Simulation summary

Ag2AlBSe4 (space group I-4, #82) was studied in Boltzmann equation in r²SCAN, where its coherence fraction κ_C/(κ_P + κ_C) at 300 K from r2SCAN BTE calculations equals 22.00 %, its ratio of largest to smallest principal lattice thermal conductivity at 300 K from the phonon Boltzmann equation at the r²SCAN level equals 1.32, its smallest eigenvalue of the κ_L tensor at 300 K (r2SCAN-BTE) equals 0.60 W/(m K), its r2SCAN BTE mode-averaged phonon linewidth normalized by frequency at 300 K equals 4.70 % and its orientation-averaged phonon thermal conductivity at 300 K from r²SCAN Boltzmann transport calculations equals 0.73 W/(m K).
Within Boltzmann equation in r²SCAN, Ca3(BO3)As (space group P63/mmc, #194) is found to have a coherence fraction κ_C/(κ_P + κ_C) at 300 K from r2SCAN BTE calculations of 8.58 %, a κ_ph anisotropy (most conductive over least conductive direction) at T = 300 K in r2SCAN of 1.11, a minimum over directions of the r2SCAN lattice thermal conductivity (LTC) at 300 K of 3.05 W/(m K), a r2SCAN average phonon linewidth-to-frequency ratio at 300 K of 2.7 % and an orientation-averaged phonon thermal conductivity at 300 K from r²SCAN Boltzmann transport calculations of 3.16 W/(m K).
K2PdSe2 (space group Immm, #71) was studied in Boltzmann equation in r²SCAN+rVV10, where its coherence fraction κ_C/(κ_P + κ_C) at 300 K from r2SCAN BTE calculations equals 2.91 %, its ratio of largest to smallest principal lattice thermal conductivity at 300 K from the phonon Boltzmann equation at the r²SCAN level equals 3.03, its smallest eigenvalue of the κ_L tensor at 300 K (r2SCAN-BTE) equals 1.69 W/(m K), its r2SCAN BTE mode-averaged phonon linewidth normalized by frequency at 300 K equals 2.17 % and its orientation-averaged phonon thermal conductivity at 300 K from r²SCAN Boltzmann transport calculations equals 2.85 W/(m K).
Within Boltzmann equation in r²SCAN+rVV10, MgBeTe2 (space group I-42d, #122) is found to have a coherence fraction κ_C/(κ_P + κ_C) at 300 K from r2SCAN BTE calculations of 0.73 %, a ratio of largest to smallest principal lattice thermal conductivity at 300 K from the phonon Boltzmann equation at the r²SCAN level of 1.13, a smallest eigenvalue of the κ_L tensor at 300 K (r2SCAN-BTE) of 14.19 W/(m K), a r2SCAN BTE mode-averaged phonon linewidth normalized by frequency at 300 K of 0.49 % and an isotropically averaged lattice contribution to the thermal conductivity at 300 K (vdW-corrected r2SCAN) of 15.4 W/(m K).
When BaSi2 (Pnma) is measured, the thermal conductivity is 1.55 W/(m K) (293 K, approximate). Within Boltzmann equation in r²SCAN, orthorhombic BaSi2 (space group Pnma) is found to have a coherence fraction κ_C/(κ_P + κ_C) at 300 K from r2SCAN BTE calculations of 7.00 %, a ratio of largest to smallest principal lattice thermal conductivity at 300 K from the phonon Boltzmann equation at the r²SCAN level of 1.22, a smallest eigenvalue of the κ_L tensor at 300 K (r2SCAN-BTE) of 1.31 W/(m K), a r2SCAN BTE mode-averaged phonon linewidth normalized by frequency at 300 K of 2.40 % and an average lattice thermal conductivity at 300 K (r2SCAN) of 1.4 W/(m K).
Within Boltzmann equation in r²SCAN+D4, ordered GeSe0.5S0.5 (space group Pmc21, #26) is found to have a coherence fraction κ_C/(κ_P + κ_C) at 300 K from r2SCAN BTE calculations of 2.00 %, an orientation-averaged phonon thermal conductivity at 300 K from r²SCAN Boltzmann transport calculations of 4.92 W/(m K), a mean phonon Γ/ω (r2SCAN+vdW, 300 K) of 1.2 %, a smallest eigenvalue of the κ_L tensor at 300 K (r2SCAN-BTE) of 1.62 W/(m K) and a κ_L,max/κ_L,min (r2SCAN+vdW, 300 K) of 6.
ordered CdTe0.25Se0.75 (space group Pmm2, #25) was studied in Boltzmann equation in r²SCAN+rVV10, where its coherence fraction κ_C/(κ_P + κ_C) at 300 K from r2SCAN BTE calculations equals 3.14 %, its ratio of largest to smallest principal lattice thermal conductivity at 300 K from the phonon Boltzmann equation at the r²SCAN level equals 1.12, its smallest eigenvalue of the κ_L tensor at 300 K (r2SCAN-BTE) equals 3.48 W/(m K), its r2SCAN BTE mode-averaged phonon linewidth normalized by frequency at 300 K equals 2.98 % and its orientation-averaged phonon thermal conductivity at 300 K from r²SCAN Boltzmann transport calculations equals 3.76 W/(m K).
AsS2 (space group P21, #4) was studied in Boltzmann equation in r²SCAN+rVV10, where its coherence fraction κ_C/(κ_P + κ_C) at 300 K from r2SCAN BTE calculations equals 6.00 %, its ratio of largest to smallest principal lattice thermal conductivity at 300 K from the phonon Boltzmann equation at the r²SCAN level equals 1.96, its smallest eigenvalue of the κ_L tensor at 300 K (r2SCAN-BTE) equals 1.21 W/(m K), its r2SCAN BTE mode-averaged phonon linewidth normalized by frequency at 300 K equals 1.60 % and its orientation-averaged phonon thermal conductivity at 300 K from r²SCAN Boltzmann transport calculations equals 1.69 W/(m K).
Au2SiF8 (space group P-1, #2) was studied in Boltzmann equation in r²SCAN+rVV10, where its coherence fraction κ_C/(κ_P + κ_C) at 300 K from r2SCAN BTE calculations equals 6.55 %, its ratio of largest to smallest principal lattice thermal conductivity at 300 K from the phonon Boltzmann equation at the r²SCAN level equals 3.89, its smallest eigenvalue of the κ_L tensor at 300 K (r2SCAN-BTE) equals 1.00 W/(m K), its r2SCAN BTE mode-averaged phonon linewidth normalized by frequency at 300 K equals 2.45 % and its isotropically averaged lattice contribution to the thermal conductivity at 300 K (vdW-corrected r2SCAN) equals 2.84 W/(m K).
Cu2InTe3 (space group Cc, #9) was studied in Boltzmann equation in r²SCAN+rVV10, where its coherence fraction κ_C/(κ_P + κ_C) at 300 K from r2SCAN BTE calculations equals 1.27 % and its mean phonon Γ/ω (r2SCAN+vdW, 300 K) equals 1.2 %.
hexagonal perovskite Ba5Nb4O15 was studied in Boltzmann equation in r²SCAN, where its coherence fraction κ_C/(κ_P + κ_C) at 300 K from r2SCAN BTE calculations equals 19.15 %, its ratio of largest to smallest principal lattice thermal conductivity at 300 K from the phonon Boltzmann equation at the r²SCAN level equals 1.43, its smallest eigenvalue of the κ_L tensor at 300 K (r2SCAN-BTE) equals 2.03 W/(m K), its r2SCAN BTE mode-averaged phonon linewidth normalized by frequency at 300 K equals 2.75 % and its average lattice thermal conductivity at 300 K (r2SCAN) equals 2.62 W/(m K).
Na2Te4O9 (space group P-1) was studied in Boltzmann equation in r²SCAN, where its coherence fraction κ_C/(κ_P + κ_C) at 300 K from r2SCAN BTE calculations equals 33.15 %, its ratio of largest to smallest principal lattice thermal conductivity at 300 K from the phonon Boltzmann equation at the r²SCAN level equals 2.34, its minimum over directions of the r2SCAN lattice thermal conductivity (LTC) at 300 K equals 0.81 W/(m K), its r2SCAN BTE mode-averaged phonon linewidth normalized by frequency at 300 K equals 4.50 % and its orientation-averaged phonon thermal conductivity at 300 K from r²SCAN Boltzmann transport calculations equals 1.26 W/(m K).
Experiment gives SnO2 (P42/mnm) a thermal conductivity of 0.311 W/(cm K) (ceramic, 315 K, 98 wt% SnO2, bulk density 6.5 g/cm3). cassiterite (SnO2) was studied in Boltzmann equation in r²SCAN, where its coherence fraction κ_C/(κ_P + κ_C) at 300 K from r2SCAN BTE calculations equals 0.33 %, its ratio of largest to smallest principal lattice thermal conductivity at 300 K from the phonon Boltzmann equation at the r²SCAN level equals 1.53, its smallest eigenvalue of the κ_L tensor at 300 K (r2SCAN-BTE) equals 39.22 W/(m K), its r2SCAN BTE mode-averaged phonon linewidth normalized by frequency at 300 K equals 0.67 % and its average lattice thermal conductivity at 300 K (r2SCAN) equals 46.1 W/(m K).
Lu3TaO7 (space group C2221, #20) was studied in Boltzmann equation in r²SCAN, where its coherence fraction κ_C/(κ_P + κ_C) at 300 K from r2SCAN BTE calculations equals 29.54 %, its ratio of largest to smallest principal lattice thermal conductivity at 300 K from the phonon Boltzmann equation at the r²SCAN level equals 1.46, its minimum over directions of the r2SCAN lattice thermal conductivity (LTC) at 300 K equals 1.81 W/(m K), its r2SCAN BTE mode-averaged phonon linewidth normalized by frequency at 300 K equals 4.33 % and its orientation-averaged phonon thermal conductivity at 300 K from r²SCAN Boltzmann transport calculations equals 2.15 W/(m K).
Within Boltzmann equation in r²SCAN, Ag2BeGeO4 (space group I-4, #82) is found to have a coherence fraction κ_C/(κ_P + κ_C) at 300 K from r2SCAN BTE calculations of 15.95 %, a ratio of largest to smallest principal lattice thermal conductivity at 300 K from the phonon Boltzmann equation at the r²SCAN level of 1.55, a smallest eigenvalue of the κ_L tensor at 300 K (r2SCAN-BTE) of 1.25 W/(m K), a r2SCAN BTE mode-averaged phonon linewidth normalized by frequency at 300 K of 4.20 % and an average lattice thermal conductivity at 300 K (r2SCAN) of 1.71 W/(m K).
Within Boltzmann equation in r²SCAN, CuTaS3 (space group Pnma) is found to have a coherence fraction κ_C/(κ_P + κ_C) at 300 K from r2SCAN BTE calculations of 1.28 %, a ratio of largest to smallest principal lattice thermal conductivity at 300 K from the phonon Boltzmann equation at the r²SCAN level of 3.95, a smallest eigenvalue of the κ_L tensor at 300 K (r2SCAN-BTE) of 3.82 W/(m K), a r2SCAN BTE mode-averaged phonon linewidth normalized by frequency at 300 K of 1.79 % and an average lattice thermal conductivity at 300 K (r2SCAN) of 7.62 W/(m K).